Computed values

Crystal, Symmetry, System, Method, Remark, Energy of substitution [eV]
Hf3 S1 Se9 Zr2, "P3m1, #156", "Cl incorporated on the Se sublattice (site 1 of 9), 1 in 36", optPBE-vdW, doubtful: it includes the strain energy of another functional's geometry, -0.79
zinc-blende BeSe, -, "P incorporated on the Be sublattice, 1 in 27", LDA, doubtful: it includes the strain energy of another functional's geometry, 4.89
MgSeO4, I-4, "V substituting for Se, 1 in 8", HSE06, doubtful: it includes the strain energy of another functional's geometry, -3.67
Ag4 Ge1 Sb3 Te8, "R-3m, #166", "Br incorporated on the Te sublattice (next to 3 Ag and 3 Sb), 1 in 16", r²SCAN, -, -0.37
9M-BaIrO3, -, "Co incorporated on the Ir sublattice (site 2 of 4), 1 in 6", PBEsol, -, -1.40
C15 LaRh2, -, "Ni incorporated on the Rh sublattice, 1 in 16", PBEsol, -, 0.28
Ba2 Cd1 O6 Po1, "Fm-3m, #225", "P incorporated on the Po sublattice, 1 in 4", AM05, doubtful: it includes the strain energy of another functional's geometry, -2.78
Sr2Au3Ga, Pmm2, "Zn substituting for Ga, 1 in 4", r²SCAN+SOC, doubtful: it includes the strain energy of another functional's geometry, 0.27
Ag1 Ga2 Se4, "P-42m, #111", "Cd incorporated on the Ag sublattice, 1 in 4", vdW-DF3-opt2, doubtful: it includes the strain energy of another functional's geometry, -1.15
η-Fe5Si3, -, "Ti incorporated on the Fe sublattice (15-fold site), 1 in 20", PBEsol, -, -1.01
TiSnPt2Se8, P-1, "Sb substituting for Se (site 4 of 4), 1 in 16", TM, doubtful: it includes the strain energy of another functional's geometry, 1.37
purple plague (AuAl2), Fm-3m, "Pt substituting for Al, 1 in 16", SCAN, doubtful: it includes the strain energy of another functional's geometry, 1.02